DFT results

formula; space group; method; remark; E_f [eV/atom]
Ge7Sn; Pmn21; DFT (PBEsol); -; 0.05
CoPtAl2; P4/mmm; DFT (PBE); -; -0.77
Sr2RuSnO6; P4/mcc; SevenNet-0 (machine-learned potential); -; -1.99
TiNbCN; Cm; DFT (PBE); doubtful: it includes the strain energy of another functional's geometry; -1.10
BiCuRhLi; No. 216; MACE-MPA-0 (machine-learned potential); -; -0.12
Ge₂SSe; No. 166; PET-MAD-S 1.6 (machine-learned potential); -; -0.15
AuFeO2; C2/m; DFT (LDA); doubtful: it includes the strain energy of another functional's geometry; -1.00
Sn₈AuNi; No. 21; DFT (PBEsol); -; -0.15
PtSnRb₄Br₁₂; No. 164; SevenNet-0 (machine-learned potential); -; -1.22
GaIn₂PAs₂; No. 156; PET-OMAD-S (machine-learned potential); -; -0.23
CuLa₂S₄; No. 139; DFT (PBE); doubtful: it includes the strain energy of another functional's geometry; -1.54
Ga2Al3P5; Imm2; DFT (PBEsol); -; -0.50